First-principles data

With PBE, we obtain for Sc3Y2N5 (I4/mmm, No. 139) a Hill-averaged shear modulus GH of 133.9 GPa, a Young's modulus (Voigt–Reuss–Hill average) of 319.7 GPa, a single-crystal elastic constant C11 of 356.5 GPa, a single-crystal elastic constant C12 of 75.17 GPa, a single-crystal elastic constant C13 of 89.69 GPa and a single-crystal elastic constant C33 of 343.1 GPa.